Simulation summary

harmonic transition-state theory on optB88-vdW//rev-vdW-DF2 predicts that the step RuOF4* + Zn* → RuOF3* + ZnF* on Ru(0001) with a preadsorbed Zn coverage of 15.7 nm⁻² (A = 1.02 nm²) (remark: the same calculation in rev-vdW-DF2 missed its lab check on clean surfaces' barriers; an adsorbed state may be short-lived; the path may rise further; the barrier may be too low, as DFT didn't follow the whole path; a lower minimum lies just before the saddle; only an estimate, as no saddle converged; may be too fast, as any rise to the separated fragments isn't counted) has a log₁₀(k1/s⁻¹), forward step, per site with θ = 1 for each adsorbed reactant, T = 200 °C of 13.0, a log₁₀(k1/s⁻¹), forward step, per site with θ = 1 for each adsorbed reactant, T = 300 °C of 13.1 and a log₁₀(k1/s⁻¹), forward step, per site with θ = 1 for each adsorbed reactant, T = 400 °C of 13.1.
harmonic transition-state theory on rev-vdW-DF2 predicts that the reaction Ta(NH3)Cp(CO)* → Ta(NH3)(Cp)* + CO* on N-terminated ε-TaN(10-11) (remark: this method missed its lab check on barriers) has a log10(k1/s⁻¹), forward step, T = 200 °C of 4.1, a log10(k1/s⁻¹), forward step, T = 300 °C of 5.6, a log10(k1/s⁻¹), forward step, T = 400 °C of 6.6 and a log10 of the reverse reaction rate per site in s⁻¹ at unit coverages and 300 °C of 12.5.
harmonic transition-state theory on RPBE//rev-vdW-DF2 gives CH3N(CH3)CH2C(CH3)O* → CH3CCH2N(CH3)CH3* + O* on the Al-terminated NiAl(100) surface a log10(k1/s⁻¹), forward step, T = 200 °C of 5.2, a log10(k1/s⁻¹), forward step, T = 300 °C of 6.7, a log10(k1/s⁻¹), forward step, T = 400 °C of 7.7, a log10 of the reverse reaction rate per site in s⁻¹ at unit coverages and 300 °C of -3.3 and a log10 of the reaction probability per incident gas molecule at 300 °C of 0.0.
harmonic transition-state theory on r²SCAN+rVV10//rev-vdW-DF2 gives the reaction Al(C2H5)2(Cp)* → Al(C2H5)(Cp)* + C2H5* on Al/Rh-terminated RhAl(110) (remark: the same calculation in rev-vdW-DF2 missed its lab check on barriers; an adsorbate's ring lies on the surface, and has nearly left its metal) a log10(k1/s⁻¹), forward step, T = 200 °C of 10.8, a log10(k1/s⁻¹), forward step, T = 300 °C of 11.2, a log10(k1/s⁻¹), forward step, T = 400 °C of 11.5 and a log10 of the reverse reaction rate per site in s⁻¹ at unit coverages and 300 °C of 9.2.
harmonic transition-state theory on r²SCAN+rVV10//rev-vdW-DF2 predicts that the reaction Al(iPr-amd)Cl* → AlCl* + iPr-amd* on Al-terminated Ni2Al3(10-11) (iPr-amd: N,N'-diisopropylacetamidinate) (remark: the same calculation in rev-vdW-DF2 missed its lab check on barriers) has a log10(k1/s⁻¹), forward step, T = 200 °C of -0.5, a log10(k1/s⁻¹), forward step, T = 300 °C of 2.0, a log10(k1/s⁻¹), forward step, T = 400 °C of 3.8 and a log10 of the reverse reaction rate per site in s⁻¹ at unit coverages and 300 °C of 0.1.
harmonic transition-state theory on RPBE//rev-vdW-DF2 predicts that the reaction Mo((CH3)3CN)2(N(CH3)2)2* + H* → Mo((CH3)3CN)2(N(CH3)2)* + HN(CH3)2* on Si-terminated hexagonal MoSi2(10-11) (remark: a much lower path may exist; only an estimate, as no saddle converged) has a log₁₀(k1/s⁻¹), forward step, per site with θ = 1 for each adsorbed reactant, T = 200 °C of -10.3, a log₁₀(k1/s⁻¹), forward step, per site with θ = 1 for each adsorbed reactant, T = 300 °C of -6.3, a log₁₀(k1/s⁻¹), forward step, per site with θ = 1 for each adsorbed reactant, T = 400 °C of -3.4 and a log10 of the reverse reaction rate per site in s⁻¹ at unit coverages and 300 °C of -22.5.
harmonic transition-state theory on r²SCAN+rVV10//rev-vdW-DF2 gives *Hf(NH)F + *H → *Hf(NH) + *HF on the mixed Hf/N-terminated HfN(100) surface (remark: the same calculation in rev-vdW-DF2 missed its lab check on barriers; freeing the products takes more than this barrier; the path's real top is probably higher; a lower minimum lies just before the saddle; only an estimate, as no saddle converged; a reactant or product has no intact minimum) a log₁₀(k1/s⁻¹), forward step, per site with θ = 1 for each adsorbed reactant, T = 200 °C of -20.9, a log₁₀(k1/s⁻¹), forward step, per site with θ = 1 for each adsorbed reactant, T = 300 °C of -14.9 and a log₁₀(k1/s⁻¹), forward step, per site with θ = 1 for each adsorbed reactant, T = 400 °C of -10.7.
harmonic transition-state theory on RPBE//rev-vdW-DF2 gives the reaction C2H2* → 2 CH* on Al/Cu-terminated η2-CuAl(001) (axes b < c < a) a log10(k1/s⁻¹), forward step, T = 200 °C of -10.7, a log10(k1/s⁻¹), forward step, T = 300 °C of -6.6, a log10(k1/s⁻¹), forward step, T = 400 °C of -3.7, a log10 of the reverse reaction rate per site in s⁻¹ at unit coverages and 300 °C of -3.1 and a log10 of the reaction probability per incident gas molecule at 300 °C of -9.8.
harmonic transition-state theory on rev-vdW-DF2 gives the dissociation of adsorbed CH2CHNCCH2 into adsorbed CH2CNCCH2 and H on the Co/Si-terminated CoSi2(110) surface (remark: this method missed its lab check on barriers; the surface itself rearranges) a log10(k1/s⁻¹), forward step, T = 200 °C of 6.6, a log10(k1/s⁻¹), forward step, T = 300 °C of 7.9 and a log10(k1/s⁻¹), forward step, T = 400 °C of 8.8.
harmonic transition-state theory on rev-vdW-DF2 predicts that the reaction Ru(chd)(CO)* → Ru(CO)* + chd* on Al/Ru-terminated RuAl(110) (chd: 1,3-cyclohexadiene) (remark: this method missed its lab check on barriers; the saddle has no imaginary mode on a rigid slab; close to its periodic image, so may depend on the cell's size; DFT didn't follow the whole path) has a log10(k1/s⁻¹), forward step, T = 200 °C of 0.2, a log10(k1/s⁻¹), forward step, T = 300 °C of 2.2, a log10(k1/s⁻¹), forward step, T = 400 °C of 3.7 and a log10 of the reverse reaction rate per site in s⁻¹ at unit coverages and 300 °C of 7.6.
harmonic transition-state theory on optB88-vdW//rev-vdW-DF2 gives MoOF4(ads) → MoF4(ads) + O(ads) on Mo(110) at an O precoverage of 10.7 nm⁻² (A = 1.12 nm²) (remark: the same calculation in rev-vdW-DF2 missed its lab check on clean surfaces' barriers; the layer rearranges into a higher form than its reference, and a lower one may exist; an adsorbed state may be short-lived; the layer has a lower arrangement that the search missed; may be too fast, as any rise to the separated fragments isn't counted) a log10(k1/s⁻¹), forward step, T = 200 °C of 4.1, a log10(k1/s⁻¹), forward step, T = 300 °C of 5.6 and a log10(k1/s⁻¹), forward step, T = 400 °C of 6.7.
harmonic transition-state theory on RPBE//rev-vdW-DF2 predicts that the conversion of cyclo[C(CH3)(SiCl2)CHCHCHCH]* to cyclo[C(CH3)(SiCl)CHCHCHCH]* plus Cl* on the (210)-oriented, Si-terminated HfSi slab (axes b < c < a) has a log10(k1/s⁻¹), forward step, T = 200 °C of 13.0, a log10(k1/s⁻¹), forward step, T = 300 °C of 13.1, a log10(k1/s⁻¹), forward step, T = 400 °C of 13.1 and a log10 of the reverse reaction rate per site in s⁻¹ at unit coverages and 300 °C of 3.9.
harmonic transition-state theory on r²SCAN+rVV10//rev-vdW-DF2 gives the reaction SiH3N(C(CH3)(NCH3))(CH3)* → SiH2N(C(CH3)(NCH3))(CH3)* + H* on Ni/Si-terminated NiSi(010) (axes b < a < c) (remark: the same calculation in rev-vdW-DF2 missed its lab check on barriers; it probably has a faster way to split) a log10(k1/s⁻¹), forward step, T = 200 °C of 12.3, a log10(k1/s⁻¹), forward step, T = 300 °C of 12.3, a log10(k1/s⁻¹), forward step, T = 400 °C of 12.3, a log10 of the reverse reaction rate per site in s⁻¹ at unit coverages and 300 °C of 3.4 and a log10 of the reaction probability per incident gas molecule at 300 °C of 0.0.
harmonic transition-state theory on optB88-vdW//rev-vdW-DF2 predicts that the reaction CH3F* → CH3* + F* on Si/Ti-terminated C54-TiSi2(131) (axes a < b < c) (remark: the same calculation in rev-vdW-DF2 missed its lab check on barriers; a structure isn't fully relaxed) has a log10(k1/s⁻¹), forward step, T = 200 °C of 10.1, a log10(k1/s⁻¹), forward step, T = 300 °C of 10.8, a log10(k1/s⁻¹), forward step, T = 400 °C of 11.3, a log10 of the reverse reaction rate per site in s⁻¹ at unit coverages and 300 °C of -8.4 and a log10 of the reaction probability per incident gas molecule at 300 °C of 0.0.
harmonic transition-state theory on RPBE//rev-vdW-DF2 gives Al(N(CH3)2)Br2* → AlBr2* + N(CH3)2* on the Al-terminated D0_23-ZrAl3(110) surface a log10(k1/s⁻¹), forward step, T = 200 °C of 6.6, a log10(k1/s⁻¹), forward step, T = 300 °C of 7.9, a log10(k1/s⁻¹), forward step, T = 400 °C of 8.7, a log10 of the reverse reaction rate per site in s⁻¹ at unit coverages and 300 °C of 5.8 and a log10 of the reaction probability per incident gas molecule at 300 °C of 0.0.
harmonic transition-state theory on RPBE//rev-vdW-DF2 gives AlF_ads + H_ads → Al_ads + HF_ads on the (111) surface of platinum (remark: no saddle, and the path may rise further) a log₁₀(k1/s⁻¹), forward step, per site with θ = 1 for each adsorbed reactant, T = 200 °C of -10.1, a log₁₀(k1/s⁻¹), forward step, per site with θ = 1 for each adsorbed reactant, T = 300 °C of -5.5, a log₁₀(k1/s⁻¹), forward step, per site with θ = 1 for each adsorbed reactant, T = 400 °C of -2.4 and a log10 of the reverse reaction rate per site in s⁻¹ at unit coverages and 300 °C of 13.1.